First-principles data

HSE12s run on YCo2AlC(100) surface (Cmcm), 3.8 Å thick film (remark: doubtful: it includes the strain energy of another functional's geometry) finished: surface energy σ = 2.03 J m⁻²
r²SCAN+rVV10 run on MgRuIn2(110) surface (Cmcm), 9.7 Å thick film (remark: doubtful: it includes the strain energy of another functional's geometry) finished: surface energy σ = 1.42 J m⁻²
DFT (r2SCAN) run on TiVO4(110) surface (Pmma), 5.3 Å thick film finished: surface energy σ = 1.03 J m⁻²
DFT (r2SCAN) run on BeZn2SSe2(100) surface (Imm2), 5.7 Å thick film finished: surface energy σ = 0.48 J m⁻²
hybrid DFT (HSE06) run on Zr5RuCo4(110) surface (P4/mmm), 9.0 Å thick film (remark: doubtful: it includes the strain energy of another functional's geometry) finished: surface energy σ = 2.17 J m⁻²
MS0 run on Cu4ZrS4(001) surface (I-42m), 21.4 Å thick film (remark: doubtful: it includes the strain energy of another functional's geometry) finished: surface energy σ = 0.16 J m⁻²
MEAM (force field) run on Mn2Fe(100) surface (C2/m), 4.3 Å thick film finished: surface energy σ = 1.67 J m⁻²
SevenNet-0 (machine-learned potential) run on K2BC3N3(010) surface (Fdd2), 13.3 Å thick film finished: surface energy σ = 0.10 J m⁻²